Simulation summary

DFT (r2SCAN) gives the (001) face of rutile palladium dioxide (terminated by a half-occupied layer of PdO$_2$ over PdO$_2$) a mean tensile surface stress (τ$_{11}$ + τ$_{22}$)/2 of 1.1 N/m.